First-principles data

Crystal & Symmetry & System & Theory & Remark & Result \\
\hline
CaMgCuS$_3$ & P-62m, no. 189 & - & PBE & doubtful & D(E) averaged from about 0.4 eV below to about 0.4 eV above E$_F$ 0.511 states/eV per atom \\
rock-salt ZrC & Fm-3m & Bi substituting for Zr, 1 in 16 & PBEsol & - & D(E) averaged from about 0.4 eV below to about 0.4 eV above E$_F$ 0.242 states/eV per atom \\
Nb$_3$B$_2$ & P4/mbm, no. 127 & - & rSCAN & - & D(E) averaged from about 0.4 eV below to about 0.4 eV above E$_F$ 0.295 states/eV per atom \\
CoPtSi4 & R-3m & - & PBE & - & D(E) averaged from about 0.4 eV below to about 0.4 eV above E$_F$ 0.207 states/eV per atom \\
TaNbTiVSe$_8$ & P-1, no. 2 & - & PBE & - & D(E) averaged from about 0.4 eV below to about 0.4 eV above E$_F$ 0.555 states/eV per atom; spin polarization ratio near the Fermi energy 31.35 %; maximum local spin moment 1.457 Bohr magnetons \\
half-Heusler LuPtBi & - & neutral $\mathrm{Bi_{Pt}}$ center, 24-atom cell & PBE & doubtful & D(E) averaged from about 0.4 eV below to about 0.4 eV above E$_F$ 0.381 states/eV per atom \\
Li7ZnSi4 & Cm & middle pair & PBEsol & - & D(E) averaged from about 0.4 eV below to about 0.4 eV above E$_F$ 0.204 states/eV per atom \\
TiPtSi$_2$ & Pm, no. 6 & neutral $\mathrm{V_{Pt}}$ center (next to 2 Pt, 6 Si and 2 Ti), 32-atom cell & r²SCAN+rVV10 & - & D(E) averaged from about 0.4 eV below to about 0.4 eV above E$_F$ 0.551 states/eV per atom \\
BaNb$_3$O$_6$ & Cm, no. 8 & neutral $\mathrm{V_{O}}$ center, 30-atom cell & PBE & - & D(E) averaged from about 0.4 eV below to about 0.4 eV above E$_F$ 0.448 states/eV per atom \\
NbMoSe4 & Pmma & As substituting for Se (next to 1 Mo and 2 Nb), 1 in 16 & vdW-DF-cx & doubtful: the cells may differ in a second way, such as a distortion that only some of them made, so their differences needn't come from the stated change & D(E) averaged from about 0.4 eV below to about 0.4 eV above E$_F$ 0.521 states/eV per atom \\
Li3Pb & Fm-3m & - & PBE+D3(BJ) & - & D(E) averaged from about 0.4 eV below to about 0.4 eV above E$_F$ 0.308 states/eV per atom \\
CdI2-type FeBr$_2$ & P-3m1, no. 164 & $\mathrm{Ag_{Fe}}$ center, 11.1% Ag & rev-vdW-DF2 & doubtful & D(E) averaged from about 0.4 eV below to about 0.4 eV above E$_F$ 0.833 states/eV per atom; spin polarization ratio near the Fermi energy -94.01 % \\
ordered Ge$_{0.5}$Si$_{2.5}$C & Pmm2, no. 25 & - & PBE & - & D(E) averaged from about 0.4 eV below to about 0.4 eV above E$_F$ 0.108 states/eV per atom \\
FeCu4Al5 & P4/mmm & Ru substituting for Fe, 1 in 4 & PBEsol & - & D(E) averaged from about 0.4 eV below to about 0.4 eV above E$_F$ 0.308 states/eV per atom \\
NbW$_2$MoSe$_8$ & Pmm2, no. 25 & - & GFN1-xTB (tight binding) & - & D(E) averaged from about 0.4 eV below to about 0.4 eV above E$_F$ 0.306 states/eV per atom \\
Be$_5$Zr & P6/mmm, no. 191 & neutral $\mathrm{V_{Zr}}$ center, 54-atom cell & r²SCAN & - & D(E) averaged from about 0.4 eV below to about 0.4 eV above E$_F$ 0.270 states/eV per atom \\